a free-standing (101) film of 6 cation layers cut from tetragonal (P42/nmc) HfO2, indexed on a 3.6 × 3.6 × 5.2 Å cell, bare, doped with 1 N for O and 1 F for O per 45 Å² cell, dopants in the middle layers; r2SCAN+rVV10 (remark: not checked against measurements; the doped film is only metastable); shortest N–F distance: 4.29 Å; mean per-bond change in bond vector at large distances from the dopants: 0.01 Å